Compound & Case & Method & Remark & Isotropic hyperfine parameter a(⁶⁹Ga) [MHz] & Ga-69 dipolar hyperfine constant A$_{dip}$ (A∥ = A$_{iso}$ + 2A_dip) [MHz] \\
\hline
wurtzite GaN & Mn$_\text{Ga}$-Va$_\text{Ga}$, charge -3, spin 2, about Cs symmetry, nucleus: Ga with 4 N at 1.93 to 1.96 Å, 3.27 Å from the atom with the most spin, mean of 2 alike & r2SCAN on HSE06 geometries & may be spin-contaminated; the isotropic part lacks core polarization; in a test radical the isotropic part was over 25% off the all-electron value & 12.1 & 0.66 \\